{"formula": "Al/Ni-terminated NiAl(110): AlH₃(N(CH₃)₃)* -> AlH₃* + N(CH₃)₃*", "xc": "RPBE//rev-vdW-DF2", "remark": "this method puts whole depositions too far uphill", "reaction energy (each species adsorbed separately) [eV]": 0.38}
{"formula": "surface reaction MoO(CH₃)Cl₂_ads → MoO(CH₃)Cl_ads + Cl_ads on single-crystal Mo(110)", "xc": "rev-vdW-DF2", "remark": "this method puts whole depositions too far uphill; a bond is so stretched that an adsorbate may be little more than its pieces", "reaction energy (each species adsorbed separately) [eV]": -0.41}
{"formula": "the reaction CH2CO* → CH2* + CO* on Rh(111)", "xc": "rev-vdW-DF2", "remark": "not checked against measurements", "reaction energy (each species adsorbed separately) [eV]": -0.77}
{"formula": "surface reaction CH₂CCH(ads) + O(ads) → CH₂CC(ads) + OH(ads) on Ir(211)", "xc": "r²SCAN+rVV10//rev-vdW-DF2", "remark": "not checked against measurements", "reaction energy (each species adsorbed separately) [eV]": -0.15}
{"formula": "reaction Ru(C2H5)Cp(CO)2* → Ru(CH3CH)Cp(CO)2* + H* on Ru(10-11)", "xc": "RPBE//rev-vdW-DF2", "remark": "this method puts whole depositions too far uphill", "reaction energy (each species adsorbed separately) [eV]": -1.14}
{"formula": "reaction Ru(Me-amd)2(CO)2* + H* → Ru(Me-amd)(CO)2* + HMe-amd* on Al-terminated RuAl(100)", "case": "HMe-amd: N,N'-dimethylacetamidine, Me-amd: N,N'-dimethylacetamidinate", "xc": "optB88-vdW//rev-vdW-DF2", "remark": "this method puts whole depositions too far uphill", "reaction energy (each species adsorbed separately) [eV]": -2.75}
{"formula": "the reaction MoH2Cp2* → MoH2(Cp)* + (Cp)* on Mo/N-terminated β-Mo2N(001)", "xc": "optB88-vdW//rev-vdW-DF2", "remark": "this method puts whole depositions too far uphill", "reaction energy (each species adsorbed separately) [eV]": -0.39}
{"formula": "SiH₃CH₃(ads) → CH₃(ads) + SiH₃(ads) on mixed-terminated (Co/Si) CoSi(100)", "xc": "RPBE//rev-vdW-DF2", "remark": "not checked against measurements", "reaction energy (each species adsorbed separately) [eV]": 0.13}
{"formula": "dried amorphous SiO2, with strained, exposed Si and 1.4 free OH per nm²", "case": "reaction AsH3 → AsH2* + H* (with the H going to the surface's O, opening one of the surface's Si-O bonds), 1.45 nm² cell", "xc": "HSE06-D3(BJ)//r²SCAN+rVV10", "remark": "not checked against measurements; one patch of a glass that a learned potential made; the slab has a lower form", "reaction energy (from the separated reactants to the adsorbed products) [eV]": -1.41}
{"formula": "ligand-dissociation step Co(CH₃C(O)CHC(CH₂)O)* ⟶ Co* + CH₃C(O)CHC(CH₂)O* at the Co(0001) surface", "xc": "RPBE//rev-vdW-DF2", "remark": "this method puts whole depositions too far uphill", "reaction energy (each species adsorbed separately) [eV]": 0.35}
{"formula": "the reaction W(CH3)Cl5* + H* → WCl5* + CH4* on W(110)", "xc": "optB88-vdW//rev-vdW-DF2", "remark": "this method puts whole depositions too far uphill", "reaction energy (each species adsorbed separately) [eV]": -2.41}
{"formula": "the reaction CH3I* → CH3* + I* on Si-terminated hexagonal MoSi2(10-11)", "xc": "optB88-vdW//rev-vdW-DF2", "remark": "not checked against measurements; the surface itself rearranges", "reaction energy (each species adsorbed separately) [eV]": -1.68}
{"formula": "amorphous Si-O-C network in which 9% of the atoms are C and none are H (model stoichiometry Si₄₂C₁₀O₆₄)", "case": "reaction Si-C + H2O → Si-OH + H-C of one molecule with one Si-C bond, at one bond of length 1.94 Å chosen for a low saddle-point energy, nearest neighbours 3 O and 1 C for the attacked Si and 4 Si for the leaving C (at 106°, 110° and 114° relative to the bond)", "xc": "r²SCAN on r²SCAN+rVV10 geometries", "remark": "the same calculation in r2SCAN+rVV10 missed its lab check on reaction energies; the glass is a bond-switching model", "reaction energy (from the free gas and the empty glass, negative if favourable) [eV]": -1.23}
{"formula": "decomposition AlClI₂* → AlClI* + I* over Al-terminated γ-TiAl(110)", "xc": "optB88-vdW//rev-vdW-DF2", "remark": "this method puts whole depositions too far uphill", "reaction energy (each species adsorbed separately) [eV]": 0.01}
{"formula": "reaction AlBr* + H* → Al* + HBr* on Al/Sc-terminated Al₃Sc(111)", "xc": "optB88-vdW//rev-vdW-DF2", "remark": "this method puts whole depositions too far uphill", "reaction energy (each species adsorbed separately) [eV]": 1.77}
{"formula": "β-Si₃N₄(0001) with 6.0 × 10^14 cm⁻² NH₂ and 6.0 × 10^14 cm⁻² NH", "case": "etch step (*N)2SiF2 + H2(g) → (*N)SiHF2 + *NH (H2 breaking the Si-N back bond; once the site has reacted with 1 HF; the site also has a dative bond to *NH2), cell area 1.50 nm²", "xc": "rev-vdW-DF2//r²SCAN+rVV10", "remark": "not checked against measurements; other bonds change too", "reaction energy (from the separated reactants to the product) [eV]": 0.04, "reaction energy (from the separated reactants to the product, at the best site found) [eV]": 0.01}
{"formula": "Al(C₂H₅)₂* + TaCl₅* -> Al(C₂H₅)₂Cl* + TaCl₄* on Al-terminated Al₃Ta (110)", "xc": "RPBE//rev-vdW-DF2", "remark": "this method puts whole depositions too far uphill; the program warned about an electronic state", "reaction energy (each species adsorbed separately) [eV]": -1.19}
{"formula": "bond-breaking step that turns adsorbed C₂H₆ into adsorbed C₂H₅ plus hydrogen adatom on Co/Si-terminated CoSi₂(110)", "xc": "RPBE//rev-vdW-DF2", "remark": "not checked against measurements", "reaction energy (each species adsorbed separately) [eV]": 0.34}
{"formula": "cleavage of fluorine from surface-bound Al(CH₃)₂F, with Al(CH₃)₂ and F both staying adsorbed, on Al₃Ti(110) terminated by aluminum", "xc": "rev-vdW-DF2", "remark": "this method puts whole depositions too far uphill", "reaction energy (each species adsorbed separately) [eV]": 0.39}
{"formula": "amorphous Al₂O₃ surface bearing 7.2 OH groups per nm²", "case": "reaction Ru(PhEt)(Et-chd) → Ru(PhEt)* + Et-chd (Ru(PhEt)(Et-chd) = (1-ethyl-1,4-cyclohexadiene)(ethylbenzene)ruthenium), supercell area of 1.11 nm²", "xc": "optB88-vdW//r²SCAN+rVV10", "remark": "not checked against measurements; one patch of a glass that a learned potential made; the slab has a lower form", "reaction energy (from the separated reactants to the separated products) [eV]": 1.56}
{"formula": "bare amorphous HfO2", "case": "etch step *OH + *OH → *O + H2O(g) (H2O forming from OH and a neighbouring OH; once the site has reacted with 2 HF), 1.19 nm² cell", "xc": "ωB97M-V//r²SCAN+rVV10", "remark": "not checked against measurements; one patch of a glass that a learned potential made; other bonds change too; the initial surface may have a lower form", "reaction energy (to the separated products, at the best site found) [eV]": 1.05}
{"formula": "otherwise clean Si(001)-2×1 at ε∥ = +1.5%", "case": "reaction BH2* → BH* + H* (decomposition of an adsorbed fragment; the group's H moves to a surface Si atom that is three or more bonds from its site, and its B atom bonds to a surface Si atom that is two bonds from its site) at the two atoms of one dimer (Si-BH2 and Si-H), surface supercell of 2.44 nm²", "xc": "HSE06-D3(BJ)//r²SCAN+rVV10", "remark": "not checked against measurements; a bare dimer is flat rather than buckled in some state; on this stretched face a flat dimer may be lower; other bonds change too; the surface rearranged as it relaxed", "reaction energy [eV]": -0.60}
{"formula": "AlAs(001)-β2(2×4), clean", "case": "reaction 2 As (top layer) → As2(g) + a dimer vacancy (desorption of a group V dimer) at the two atoms of one dimer (bare As and bare As), outermost-layer dimer, 2.57 nm² slab cell", "xc": "RPBE//r²SCAN+rVV10", "remark": "not checked against measurements; for the first to leave a perfect terrace", "reaction energy (to the separated products) [eV]": 3.13}
{"formula": "the reaction CH3* → CH2* + H* on N-terminated ε-TaN(10-11)", "xc": "RPBE//rev-vdW-DF2", "remark": "not checked against measurements", "reaction energy (each species adsorbed separately) [eV]": -0.40}
{"formula": "reaction SiCH3* → CH3* + Si* on Si-terminated IrSi(011) (axes b < a < c)", "xc": "RPBE//rev-vdW-DF2", "remark": "not checked against measurements", "reaction energy (each species adsorbed separately) [eV]": -0.01}
{"formula": "amorphous Ta₂O₅ surface bearing 4.7 OH groups per nm²", "case": "reaction O-H* + Mo(NMe2)4 → O-Mo(NMe2)3* + HNMe2 (with further changes of bonds; Mo(NMe2)4 = tetrakis(dimethylamido)molybdenum), supercell area of 1.27 nm²", "xc": "optB88-vdW//r²SCAN+rVV10", "remark": "not checked against measurements; one patch of a glass that a learned potential made; other bonds change too; the path was followed in a higher electronic state; the slab has a lower form", "reaction energy (from the separated reactants to the adsorbed products) [eV]": -3.35, "desorption energy of the gaseous product [eV]": 0.97}
{"formula": "amorphous Hf2Si2O5N2", "case": "reaction Hf-N + HF → Hf-F + H-N of one molecule with one Hf-N bond, at one 2.33 Å bond picked for a low transition state, with the attacked Hf bonded to 3 N and 2 O, and the leaving N to 2 Si and 2 Hf at angles of 85°, 87° and 141° to the bond", "xc": "r²SCAN on r²SCAN+rVV10 geometries", "remark": "the same calculation in r2SCAN+rVV10 missed its lab check on reaction energies; a learned potential made the glass; other bonds change too; the search is unsure in glasses with a metal; the molecule falls apart with no barrier; the attacked bond doesn't fully break", "reaction energy (from the free gas and the empty glass, negative if favourable) [eV]": -1.40}
{"formula": "the reaction Cu(C2H5)* + H* → Cu* + C2H6* on Al-terminated θ-CuAl2(001)", "xc": "RPBE//rev-vdW-DF2", "remark": "this method puts whole depositions too far uphill; the surface itself rearranges", "reaction energy (each species adsorbed separately) [eV]": -0.43}